First-principles data

La-doped HfO2/SiO2 dielectric stack on the (001) surface of silicon, Hf atom (bonded to 7 O at 1.99 to 2.30 Å; 1.3 Å into the amorphous HfO2 from the SiO2/HfO2 interface nearest the channel's lower face) in a stack by HSE06 (remark: one small model of the interface) → q_IAO(Hf) in the ground state 1.62 e
amorphous HfO2 on an amorphous In3GaZn2O8 substrate, Hf atom (bonded to 7 O at 2.05 to 2.32 Å; bonded to the added O; 3.2 Å into the amorphous HfO2 from the interface) at interstitial O (charge 0; 2.8 Å into the amorphous HfO2 from the interface) in a stack by HSE06 (remark: one small model of the interface; includes a wider rearrangement of the stack; atoms move off their sites) → q_IAO(Hf) in the ground state 1.58 e